Simulation summary

Compound; Symmetry; Case; Theory; Remark; Average DOS within approximately ±0.4 eV of the Fermi level [states/eV per atom]
ZrTiGe2Si2; F222; neutral Zr-on-Ge antisite, 36-atom cell; PBE; -; 0.432
IrPtSi2; Pmc21; -; PBEsol; -; 0.172
rock-salt InN; -; -; PBE; doubtful; 0.040
TaTe2; -; two-dimensional crystal; PBEsol; doubtful; 0.568
Y2Al2GeSi; C2/m; -; LDA; -; 0.316
NiAuIn2; C2/m; Pt substituting for Ni (next to 2 Au, 6 In and 2 Ni), 11.1% Pt; PBEsol; -; 0.399
rock-salt YSe; -; P_Se defect, 25% P; PBE; doubtful; 0.430
C15 HfMo2; -; -; LAK; -; 0.533
Au2InSnBi2; R3m, #160; As_Bi defect (site 1 of 2), 25% As; revPBE; -; 0.422
TiSn2Se6; R-3, #148; neutral V_Sn defect, 36-atom cell; optB88-vdW; -; 0.557
TiTaSi4; Amm2, #38; neutral V_Ta defect, 30-atom cell; PBE; -; 0.302
HfMoN2; P-6m2, #187; Nb_Hf defect, 1 in 9; LDA; -; 0.312